Simulation summary

Crystal & Symmetry & Theory & Result \\
\hline
Th$_2$U$_2$N$_7$ & Fd$\bar{3}$m & DFT (r2SCAN) & plasma frequency 1.41 eV; root-mean-square Fermi velocity 1.38 ×10⁵ m/s; figure of merit ρ$_{0λ}$ 34.9 ×10⁻¹⁶ Ω m² \\
SrLaIr$_2$Ge$_4$ & Amm2 & DFT (r2SCAN) & plasma frequency 4.27 eV; root-mean-square Fermi velocity 5.72 ×10⁵ m/s; figure of merit ρ$_{0λ}$ 16.3 ×10⁻¹⁶ Ω m²; minimum plasma energy ħω_p 2.37 eV; maximum plasma energy ħω_p 5.27 eV; resistivity–mean free path product along the best axis 10.9 ×10⁻¹⁶ Ω m² \\
Sc4Rh2PtAu & R-3m & DFT (r2SCAN) & plasma frequency 6.00 eV; root-mean-square Fermi velocity 6.74 ×10⁵ m/s; figure of merit ρ$_{0λ}$ 9.51 ×10⁻¹⁶ Ω m²; minimum plasma energy ħω_p 5.99 eV; maximum plasma energy ħω_p 6.01 eV; resistivity–mean free path product along the best axis 9.47 ×10⁻¹⁶ Ω m² \\
Sr$_3$Mg$_4$Ag$_4$ & Immm & DFT (r2SCAN) & plasma frequency 4.01 eV; root-mean-square Fermi velocity 5.83 ×10⁵ m/s; figure of merit ρ$_{0λ}$ 19.1 ×10⁻¹⁶ Ω m²; minimum plasma energy ħω_p 3.63 eV; maximum plasma energy ħω_p 4.37 eV; resistivity–mean free path product along the best axis 17.0 ×10⁻¹⁶ Ω m² \\